[PBEsol] a 2-atom Ti cluster on monolayer h-BN, unreacted with the surface (remark: the same calculation in r2SCAN+rVV10 missed its lab check): energy of the heaped or upright form less the flat-lying form = 1.17 eV
[rev-vdW-DF2] surface reaction NH2(a) → NH(a) + H(a) on the Si termination of TiSi(210) (unit cell axes b < c < a) (remark: not checked against measurements): Δ_rE for separately adsorbed species = -0.46 eV
[r²SCAN + Boltzmann transport with a constant relaxation time] Heusler GaCu2Sc, r2SCAN structure (remark: this method missed its lab check on Hall coefficients for a constant mean free path): weak-field ordinary Hall coefficient at 295 K = 0.109 ×10⁻¹⁰ m³/C
[ωB97M-V/SMD//B3LYP-D4 with no outer waters] aqueous conversion of [Ge(C2H4NO2)(OH)3(H2O)] (distorted octahedral, singlet, ligand bound by 1 amine N and 1 carboxyl O) to [Ge(C2H4NO2)(OH)3] (trigonal bipyramidal, singlet, ligand bound by 1 amine N and 1 carboxyl O), balanced by liquid water; ligand, in any protonation state: glycinate (remark: not checked against measurements): ΔG° at 25 °C = -12.3 kJ mol⁻¹
[HSE06] La2Al3Ge4 (space group Cmce), r2SCAN structure, axes a < c < b: Fermi velocity averaged over the Fermi surface = 7.25 ×10⁵ m/s
[r²SCAN ΔSCF] zincite (zinc(II) oxide), N–Sn defect pair (N_O–Sn_Zn), charge +1, atom: Sn with 1 N at 1.97 Å and 3 O at 2.00 to 2.02 Å, part of the defect (remark: such values missed their lab check, which had only other elements): Sn 3d core-level binding energy shift relative to substitutional Sn on the Zn site in charge state +2 = -1.04 eV, initial-state Sn 3d binding-energy shift with respect to the Sn_Zn defect with charge +2 = -1.00 eV, final-state contribution to the Sn 3d core-level shift relative to Sn on the Zn site in charge state +2 = -0.04 eV
[transition-state theory on HSE06-D3(BJ)//r²SCAN+rVV10] a-Si3N4 slab terminated by NH2 (4.3 nm⁻²) and NH (4.3 nm⁻²), WOCl4 adsorbed, 1.16 nm² cell, gas at 10 Pa (remark: not checked against measurements; includes a surface proton's move; one patch of a glass that a learned potential made; the slab has a lower form): log10 of the equilibrium site occupancy (fraction of sites) by the intact molecule at 250 °C, neglecting reactions = 0.0
[LDA on r²SCAN geometries] tungsten disilicide (WSi2) (space group I4/mmm, No. 139), shear displacement by [100] across the (011) plane, between atomic planes 0.97 Å apart, under 2% tensile biaxial strain in the plane (remark: not checked against measurements): unstable stacking energy, atoms relaxed only perpendicular to the fault plane = 1986 mJ/m²
[HSE06] monoclinic hafnia, S atom occupying an O lattice site, in its lowest form at each charge (remark: not checked against measurements): lowest diagonal component of the elastic dipole tensor in its principal axes, for charge state +2 and a Fermi level at the valence band edge (positive if it swells the crystal) = 5.0 eV, intermediate principal value of the elastic dipole tensor (positive = expansive) for charge state +2, Fermi level at the VBM = 11.3 eV, highest principal component of the elastic dipole tensor, P_max (charge state +2, Fermi level at the valence band maximum, positive for expansion of the host) = 18.4 eV
[RPBE//r²SCAN+rVV10] Mo(110), with half a layer of O in threefold hollows (2×1), reaction Si2Cl6 → SiCl3* + SiCl3* (dissociative adsorption; SiCl3 = trichlorosilyl), 1.12 nm² cell (remark: not checked against measurements): energy change on going from the separated reactants to the product = 0.57 eV
[scalar-relativistic LDA] O–Sb pair (neutral atoms, isolated), lowest electronic state found, classical scattering by the repulsive part of the potential, by centre-of-mass energy (remark: not checked against measurements): transport cross section at 100 eV = 3.08 Å², transport cross section at 300 eV = 1.82 Å², transport cross section at 1000 eV = 0.897 Å², transport cross section at 3000 eV = 0.409 Å²
[ωB97M-V/SMD//B3LYP-D4] breaking of the Si-C bond in a cluster model of SiC or SiCO, Si(OH)3-CH(SiH3)2, by H2O in the aqueous phase, 3 further explicit waters, in pure water, associative path (remark: this method missed its lab check): ΔE_el(separated reactants → reactant complex) = -44.1 kJ mol⁻¹, electronic energy of the first transition structure (Si–O formation accompanied by 2 H transfers) measured from the reactants at infinite separation = 48.3 kJ mol⁻¹, ΔE_el(separated reactants → intermediate adduct) = 38.8 kJ mol⁻¹, E_elec of transition state TS2 (Si–C cleavage with 3-fold H transfer) relative to the sum of the isolated reactant energies = 104.1 kJ mol⁻¹, electronic energy of the post-reactive complex measured from the reactants at infinite separation = -114.9 kJ mol⁻¹
[r2SCAN] 3C-SiC (space group F-43m), interstitial Ti (remark: this charge state isn't settled): Ti–C nearest-neighbour bond length for charge +2 = 1.93 Å, Ti–C nearest-neighbour bond length for charge +1 = 1.91 Å, Ti–C nearest-neighbour bond length for charge 0 = 1.91 Å
[r2SCAN] one added water molecule (whole or as two hydroxyls) in amorphous In-Ga oxide (In:Ga = 3:1), charge 0, as two hydroxyls, with O bonded to In at 2.17 Å, In at 2.21 Å, In at 2.23 Å, and O bonded to Ga at 1.86 Å, Ga at 2.17 Å (remark: a learned potential made the glass): wavenumber of the highest harmonic normal mode of the defect in a frozen host = 3333 cm-1, Bader charge averaged over those O atoms = -1.30 e
[transition-state theory with Eckart tunneling on CCSD(T)//ωB97X-D3(BJ)] gas-phase abstraction pathway from ScBr3 + SiH3 to ScBr2 + SiH3Br (remark: not checked against measurements; in ωB97M-V at 300 °C it's limited by the products' separation, so only an upper bound; overstated, as the saddle lies below the reactants; its basis overbinds saddles with such heavy atoms, so the barrier is probably too low): base-10 logarithm of the limiting high-pressure rate constant k_∞ in cm³ molecule⁻¹ s⁻¹ at 100 °C = -18.2, base-10 logarithm of the limiting high-pressure rate constant k_∞ in cm³ molecule⁻¹ s⁻¹ at 200 °C = -16.4, base-10 logarithm of the limiting high-pressure rate constant k_∞ in cm³ molecule⁻¹ s⁻¹ at 300 °C = -15.1, base-10 logarithm of the limiting high-pressure rate constant k_∞ in cm³ molecule⁻¹ s⁻¹ at 400 °C = -14.3
[ωB97X-D3(BJ)] gaseous HfClBr3⁻, doublet, anion of: tribromochlorohafnium: zero-point energy = 0.082 eV, lowest harmonic vibrational frequency = 41 cm-1, highest harmonic frequency = 326 cm-1